Formula	Space group	Case	Method	Calculated bandgap energy [eV]
USbAsO₆	Cm	1 + 1 superlattice	HSE06+D3(BJ)	2.9